{"formula": "ZrNbNO₃ (100)", "sg": "No. 4", "case": "film thickness 5.0 Å", "xc": "DFT (r2SCAN)", "ionization potential [eV]": 7.16}
{"formula": "AgCl", "sg": "R3m", "case": "(11-20) surface, 6.3 Å film", "xc": "DFT-PBEsol", "ionization potential [eV]": 6.44, "expt.": "AgCl (Fm-3m): ionisation energy 6 eV (photoemission threshold)"}
{"formula": "SiC", "sg": "No. 160", "case": "freestanding sheet, N = 2 layers", "xc": "r²SCAN+rVV10", "remark": "doubtful", "ionization potential [eV]": 4.98, "expt.": "SiC (phase not stated): ionisation energy 6.5 eV (approximate value)"}
{"formula": "low-cristobalite BeF₂ (001)", "case": "film thickness 8.3 Å", "xc": "DFT (r2SCAN)", "ionization potential [eV]": 9.83}
{"formula": "CuZrF₆ (100)", "sg": "No. 12", "case": "film thickness 8.6 Å", "xc": "DFT (r2SCAN)", "ionization potential [eV]": 7.96}
{"formula": "LaMnSbO₆ (112̄0)", "sg": "No. 149", "case": "film thickness 10.2 Å", "xc": "TASK", "ionization potential [eV]": 6.18}
{"formula": "TiSe2", "case": "sheet", "xc": "HSEsol", "ionization potential [eV]": 5.38}
{"formula": "LuSeO3F", "sg": "P21/m", "case": "(010) surface, 3.4 Å film", "xc": "DFT-PBEsol", "ionization potential [eV]": 6.52}
{"formula": "CdHgZnTe3", "sg": "P3m1", "case": "(11-20) surface, 6.7 Å film", "xc": "DFT (r2SCAN)", "ionization potential [eV]": 5.37}
{"formula": "Tl2ZnF4", "sg": "I4/mmm", "case": "(100) surface, 8.2 Å film", "xc": "r²SCAN+SOC", "ionization potential [eV]": 6.61}
{"formula": "Hg2Zn2SeTe3", "sg": "P3m1", "case": "(11-20) surface, 4.4 Å film", "xc": "DFT (r2SCAN)", "ionization potential [eV]": 5.69}
{"formula": "RbSnCl3", "sg": "Amm2", "case": "(010) surface, 19.0 Å film", "xc": "hybrid DFT (HSE06)", "remark": "doubtful: the cells may differ in a second way, such as a distortion that only some of them made, so their differences needn't come from the stated change", "ionization potential [eV]": 5.35}